Formula; Symmetry; Case; Theory; Remark; Result
W cluster of 3 atoms on the hydroxylated α-Al2O3(0001) surface, with 15.3 bridging OH per nm²; -; most stable three-dimensional or standing geometry; r2SCAN+rVV10; -; "shortest intracluster W–W distance 2.25 Å; minimum distance to surface O atoms 2.15 Å; net Bader charge of the cluster 0.07 e; μ_spin(cluster), Hirshfeld 0.1 μB; binding energy of the cluster to the surface, relative to the free cluster in the same frozen geometry (positive if bound) 2.49 eV"
hcp Co; P63/mmc; Mn on Co's site; DFT (PBEsol); the same calculation in RPBE missed its lab check; "V_rel -0.7 Å3; strain derivative of the formation energy under tensile biaxial strain in the (001) plane -7 meV/%; strain derivative of the defect formation energy under uniaxial tension along [100] -2 meV/%"
aqueous oxidation of the Si-Si bond of SiH3-SiH3 (a cluster model of silicon) by H2O2 with NH3; -; 3 extra explicit H2O, preassociated etchant at 1 mol/L, multistep oxidation; DLPNO-CCSD(T)/CBS//B3LYP-D4 plus ωB97M-V/SMD solvation; "this method missed its lab check; the change with temperature is unreliable"; log₁₀(k_TST/s⁻¹) per bond (80 °C, [preassociated etchant] = 1 M) -0.5
Al(acetylacetonate)(CH3)2/IrAl(110) (Al/Ir-terminated); -; acac: acetylacetonate; rev-vdW-DF2; a bond is so stretched that an adsorbate may be little more than its pieces; "smallest bond length between Al of the adsorbate and Ir of the surface 2.56 Å; d_min(Al_ads-Al_surf) 2.76 Å; smallest bond length between C of the adsorbate and Ir of the surface 2.18 Å; smallest bond length between C of the adsorbate and Al of the surface 2.37 Å; smallest bond length between H of the adsorbate and Al of the surface 1.97 Å; smallest bond length between O of the adsorbate and Al of the surface 1.85 Å"
gaseous RhOBr; -; name: bromooxorhodium; ωB97X-D3(BJ); -; "harmonic vibrational frequency of mode 1 of 3 (ascending order) 108 cm^-1; harmonic vibrational frequency of mode 2 of 3 (ascending order) 287 cm^-1; harmonic vibrational frequency of mode 3 of 3 (ascending order) 1014 cm^-1"
polar orthorhombic (Pca21) HfO2 with Yb on 12.5% of the cation sites and compensating vacancies on 3.12% of the O sites; -; stress-free, one quasi-random Hf28Yb4O62 cell, uniform polarization reversal through the tetragonal structure; HSE06 on r2SCAN+rVV10 geometries; 4f levels left out; calculated energy gap (at the transition state) 5.66 eV
diffusion of the Al vacancy along the Σ9 (221)[1-10] symmetric tilt grain boundary in CsCl-type RuAl; -; -; RPBE; "not checked against measurements; not relaxed in its magnetic state"; segregation energy relative to the same defect in bulk RuAl (negative = favourable) -1.14 eV
aqueous-phase silicon–nitrogen bond hydrolysis assisted by H2SO4 in silicon nitride modeled as the Si(NHSiH3)2F-NHSiH3 cluster; -; 1 M pre-complexed etchant, +3 explicit H2O, associative route; PBE0-D3(BJ)/SMD//B3LYP-D4; "this method missed its lab check; no saddle was found, so a constrained structure stands in for it"; G(TS1) − G(separated reactants) for Si–O formation at 25 °C 42.3 kJ mol⁻¹
Co at the (10-11)[1-210] symmetric tilt grain boundary in hcp Ru; -; one solute atom per 0.66 nm²; DFT (PBEsol); the same calculation in r2SCAN missed its lab check; minimum segregation energy over all sites, relative to a substitutional site in bulk Ru (negative if bound) -0.44 eV
amorphous HfO2 with 6.7 OH per nm²; -; Si atom (bonded to 3 C and Cl) of intact adsorbed SiMe3Cl, coverage 0.84 per nm²; r2SCAN ΔSCF on r2SCAN+rVV10 geometries; "not checked against measurements; one small patch, and a learned potential made the glass"; "Si 2p3/2 binding energy minus that of Si bonded to 3 C and one Cl in Si(CH3)3Cl gas -0.70 eV; initial-state part of the Si 2p3/2 shift (relative to Si bonded to 3 C and Cl in gaseous SiMe3Cl) 0.32 eV; final-state (screening) part of the Si 2p3/2 shift (relative to Si bonded to 3 C and Cl in gaseous SiMe3Cl) -1.02 eV"
amorphous InGaZnO4 (cooled at 3 K/ps); -; "H atom (of a hydroxyl; nearest O at 0.990 and 1.84 Å; its O has Zn at 2.02 Å (which has 4 O), In at 2.17 Å (5 O), In at 2.32 Å (5 O)) at interstitial H (charge -1; as a hydroxyl; nearest metals In at 2.5 Å, Zn at 2.6 Å, In at 2.6 Å, Ga at 2.8 Å and Zn at 2.8 Å)"; HSE06 on r2SCAN geometries; "such values missed their lab check, which had only other elements; a learned potential made the glass; it may ionize in a larger cell; metals trap two of the electrons, and in HSE06 such forms are almost never as stable as charge +1"; "C_Q (e²qQ/h) of ²H 0.222 MHz; EFG asymmetry parameter η 0.04"
the reaction AlH(acac)* → Al(acac)* + H* on Mo(110); -; acac: acetylacetonate; RPBE//rev-vdW-DF2; no saddle, as the path falls straight to the products; energy of the highest point on the proposed path relative to the adsorbed reactant 0.19 eV
FeSi-type RuSi; P213; interstitial Cr; r2SCAN meta-GGA; this charge state isn't settled; Cr–Si nearest-neighbour bond length for charge +2 2.15 Å
solid C2H8ClNOSi (SMILES C[N+]1(C)O[SiH2-]1Cl); -; molecular solid, P-1, 2 f.u. per primitive cell; PBE0-D4//rev-vdW-DF2; "the same calculation in rev-vdW-DF2 missed its lab check on differences between like compounds; the molecule's bonding changes as it leaves the crystal"; "magnitude of the static lattice energy (vibrations neglected) 62.4 kJ mol⁻¹; enthalpy change on sublimation at 298 K 56.8 kJ mol⁻¹; D4 vdW part of the vibrationless sublimation energy 56.1 kJ mol⁻¹"
clean Si(001) 2×1; -; "reaction GeH4(g) → GeH3* + H* (dissociative adsorption; GeH3 goes to the Si atom and H to the As atom) at the two atoms of one dimer (bare Si and bare As), cell cross-section 2.36 nm² parallel to the surface"; RPBE//r2SCAN+rVV10; "r2SCAN+rVV10 missed its lab check on barriers; a lower path may exist"; "activation energy with respect to the adsorbed reactant 0.93 eV; TS energy vs. separated reactants 1.07 eV; overall energy barrier (largest rise from any state to a later one) 1.07 eV"
amorphous In-Ga-Zn oxide (In:Ga:Zn = 1:2:1); -; "O atom (bonded to 2 In and 1 Ga; 1.62 Å from the defect) at an O vacancy holding two H (charge +2; as one H on metal and a hydroxyl; the missing O was bonded to 1 In, 2 Ga and 1 Zn; nearest metals Ga at 1.7 Å, Ga at 2.2 Å, In at 2.4 Å, Zn at 2.5 Å and Zn at 3.6 Å)"; LAK on r2SCAN geometries; "such values missed their lab check; a learned potential made the glass"; C_Q(¹⁷O) 3.86 MHz
abstraction Ga(CH3)3(g) + Cl(g) → Ga(CH2)(CH3)2(g) + HCl(g); -; -; transition-state theory with Eckart tunneling on CCSD(T)//ωB97X-D3(BJ); "this method's rates of abstraction were about tenfold off measurements; overstated, as the saddle lies below the reactants; the pair may be trapped as a complex; its basis overbinds saddles with such heavy atoms, so the barrier is probably too low"; "log₁₀[k∞(100 °C)/(cm³ molec⁻¹ s⁻¹)] -9.8; log₁₀[k∞(200 °C)/(cm³ molec⁻¹ s⁻¹)] -10.1; log₁₀[k∞(300 °C)/(cm³ molec⁻¹ s⁻¹)] -10.3; log₁₀[k∞(400 °C)/(cm³ molec⁻¹ s⁻¹)] -10.5"
dissociative (e,2e) reaction of gas-phase MnI(CO)3 leading to neutral Mn(CO)3 and the I⁺ ion; -; -; PBE0-D3(BJ)//ωB97X-D3(BJ); "not checked against measurements; includes a large, rough spin-orbit shift; a ground state's spin is unsure"; 0 K thermochemical threshold energy 13.08 eV
gamma-InSe; R3m; interstitial Ta; r2SCAN+rVV10; "the spin is unsure; a lower state may be missing"; local magnetic moment on the Ta atom in charge state +1, within its PAW sphere 1.15 μB
interstitial carbon near the interfaces of SiO2 on the polar basal faces of 4H-SiC; -; 0.9 Å into the amorphous SiO2 from interface 1, the Si face, (0001), of 4H-SiC against SiO2, bonded to 1 C + 1 O + 1 Si at charge +2, bonded to 1 C + 2 Si at charge -2, Fermi level at the VBM of 4H-SiC, against graphite; HISS; "one site in one model; the defect moves or rebonds away from this site; not checked against measurements"; "formation energy for a defect charge of +2 -1.62 eV; formation energy for a defect charge of 0 1.51 eV; formation energy for a defect charge of -1 4.26 eV; formation energy for a defect charge of -2 7.87 eV"
amorphous oxide with a metal composition of In:Ga:Zn = 5:1:6; -; "In atom (bonded to 5 O; 3.80 Å from the defect) at an O vacancy holding one H (charge -1; as H on metal; the missing O was bonded to 2 In and 2 Zn; nearest metals Zn at 1.9 Å, In at 2.1 Å, In at 2.1 Å, Zn at 2.5 Å and In at 3.2 Å)"; LAK on r2SCAN geometries; "such values missed their lab check, which had only other elements; a learned potential made the glass; it may ionize in a larger cell; metals trap two of the electrons, and in HSE06 such forms are almost never as stable as charge +1"; ¹¹⁵In quadrupolar coupling constant C_Q -300 MHz
amorphous SiO2 with 4.1 OH per nm²; -; reaction O-H* + TiBr4 → O-TiBr3* + HBr, 1.45 nm² cell, gas at 10 Pa; transition-state theory on HSE06-D3(BJ)//r2SCAN+rVV10; "r2SCAN+rVV10 missed its lab check on sticking probabilities; a higher saddle may lie on the way; a lower path may exist; one patch of a glass that a learned potential made; the slab has a lower form"; "log10 of the reverse rate constant in s⁻¹ at 250 °C 9.6; log10 of the reactive uptake coefficient at 250 °C -1.8"
amorphous In-Ga oxide (In:Ga = 2:1); -; O atom (bonded to 4 In at 2.07 to 2.34 Å), defect-free, quenched sample 2; HSE06 on r2SCAN geometries; "such values missed their lab check; a learned potential made the glass"; C_Q(¹⁷O) 2.62 MHz
SiF4* on rutile TiO2(110) chlorinated with 2.6 on-top and 2.6 bridging Cl per nm²; -; coverage 0.87 per nm², reacted: split into SiF3 (on O) and F (on Ti), 1 Si-F bond opened; RPBE-D3//r2SCAN+rVV10; "not checked against measurements; depends on the slab's thickness; other products may be lower"; adsorption energy with surface reaction, referenced to the gas-phase molecule (exothermic negative) -0.35 eV